Within r2SCAN meta-GGA, RhTi5Al6 (No. 123) is found to have a density of states N(E) averaged over approximately EF ± 0.4 eV of 0.726 states/eV per atom.